First-principles data

1. Ti₀.₅Al₁.₅O₃ [P1̄], random-alloy phase: r²SCAN+U mean sizes of spin moments in atomic spheres (Ti) 0.65 μB
2. Mn₃Ni₀.₅Cu₀.₅N [Pm3̄m], random-alloy phase: r2SCAN mean sizes of spin moments in atomic spheres (Mn) 3.05 μB, mean sizes of spin moments in atomic spheres (Ni) 0.54 μB
3. Ta₀.₅Cr₁.₅AlC [P6₃/mmc], random-alloy phase: r2SCAN mean sizes of spin moments in atomic spheres (Cr) 1.52 μB, mean sizes of spin moments in atomic spheres (C) 0.07 μB
4. Co₀.₅Mg₀.₅F₂ [P4₂/mnm], random-alloy phase: r²SCAN+U mean sizes of spin moments in atomic spheres (Co) 2.64 μB
5. BaFe0.5Ir1.5P2 [I4/mmm], random alloy: r2SCAN mean sizes of spin moments in atomic spheres (Fe) 0.77 μB
6. Ga0.875Mo0.125N [P63mc], random alloy: r2SCAN mean sizes of spin moments in atomic spheres (Mo) 0.24 μB
7. Al₀.₆₃₃Mn₀.₃₆₇As [F4̄3m], random-alloy phase: r2SCAN mean sizes of spin moments in atomic spheres (Mn) 3.90 μB, mean sizes of spin moments in atomic spheres (As) 0.09 μB
8. Fe₀.₇₅Mn₀.₂₅Pt [P4/mmm], random-alloy phase: r2SCAN (remark: One of its two starts of the spins gave no result, and may have been far lower, so its energies are only upper limits) mean sizes of spin moments in atomic spheres (Mn) 3.96 μB, mean sizes of spin moments in atomic spheres (Fe) 3.30 μB, mean sizes of spin moments in atomic spheres (Pt) 0.42 μB
9. Al₀.₇₃₃Ru₀.₂₆₇As [F4̄3m], random-alloy phase: r2SCAN mean sizes of spin moments in atomic spheres (Ru) 0.07 μB
10. Ta0.5Mn0.5B2 [P6/mmm], random alloy: r2SCAN mean sizes of spin moments in atomic spheres (Mn) 3.29 μB
11. La₀.₂₅Y₀.₇₅VO₃ [P2₁/c], random-alloy phase: r²SCAN+U mean sizes of spin moments in atomic spheres (V) 1.51 μB
12. Fe₃.₇₅V₁.₂₅SiB₂ [I4/mcm], random-alloy phase: r2SCAN mean sizes of spin moments in atomic spheres (Fe) 2.33 μB, mean sizes of spin moments in atomic spheres (V) 0.17 μB, mean sizes of spin moments in atomic spheres (Si) 0.07 μB, mean sizes of spin moments in atomic spheres (B) 0.07 μB
13. Ga₀.₇₅Mo₀.₂₅P [F4̄3m], random-alloy phase: r2SCAN mean sizes of spin moments in atomic spheres (Mo) 0.57 μB
14. Sr₂V₀.₄₆₇Rh₀.₅₃₃O₄ [I4/mmm], random-alloy phase: r²SCAN+U mean sizes of spin moments in atomic spheres (Rh) 0.13 μB, mean sizes of spin moments in atomic spheres (V) 0.10 μB
15. Ca₀.₆₂₅Y₀.₃₇₅VO₃ [Pnma], random-alloy phase: r²SCAN+U mean sizes of spin moments in atomic spheres (V) 1.07 μB
16. Ni1.5Cu1.5Pt [Pm-3m], random alloy: r2SCAN mean sizes of spin moments in atomic spheres (Ni) 0.85 μB, mean sizes of spin moments in atomic spheres (Pt) 0.20 μB
17. Gd₀.₁₂₅Sc₀.₈₇₅AlO₃ [Pnma], random-alloy phase: r2SCAN mean sizes of spin moments in atomic spheres (Gd) 6.82 μB
18. Sr2Co0.75Ca0.25WO6 [P-1], random alloy: r²SCAN+U mean sizes of spin moments in atomic spheres (Co) 2.63 μB
19. Co₀.₄₉₂Al₀.₅₀₈ [Fm3̄m], random-alloy phase: r2SCAN (remark: The cell didn't keep the structure that is given, since it was strained by 26%, so its values are those of a distorted form) mean sizes of spin moments in atomic spheres (Co) 1.43 μB
20. Mo0.5Ir0.5O2 [P42/mnm], random alloy: r²SCAN+U mean sizes of spin moments in atomic spheres (Ir) 0.16 μB, mean sizes of spin moments in atomic spheres (Mo) 1.11 μB, mean sizes of spin moments in atomic spheres (O) 0.07 μB
21. Zn₀.₉₃₈Cu₀.₀₆₂O [P6₃mc], random-alloy phase: r2SCAN mean sizes of spin moments in atomic spheres (Cu) 0.65 μB
22. Mn₀.₅Rh₀.₅Sn₂ [I4/mcm], random-alloy phase: r2SCAN mean sizes of spin moments in atomic spheres (Mn) 3.59 μB, mean sizes of spin moments in atomic spheres (Rh) 0.13 μB
23. Sr₂Mo₀.₅Ru₀.₅O₄ [Immm], random-alloy phase: r²SCAN+U (remark: One of its two starts of the spins gave no result, and may have been far lower, so its energies are only upper limits) mean sizes of spin moments in atomic spheres (Mo) 0.76 μB, mean sizes of spin moments in atomic spheres (Ru) 0.63 μB, mean sizes of spin moments in atomic spheres (O) 0.05 μB
24. La₂NiPt₀.₇₅Mn₀.₂₅O₆ [P2₁/c], random-alloy phase: r²SCAN+U mean sizes of spin moments in atomic spheres (Ni) 1.66 μB, mean sizes of spin moments in atomic spheres (Mn) 2.76 μB, mean sizes of spin moments in atomic spheres (Pt) 0.06 μB